Computed values

DFT-LDA gives hafnium germanate (HfGeO4) [P4/nbm, no. 125] (remark: doubtful) a hole mass (harmonic mean over directions) of 1.952 m_e.

r2SCAN+D3(BJ) gives CdHg5O6 [P-1, no. 2] (remark: doubtful) a hole mass (harmonic mean over directions) of 1.156 m_e.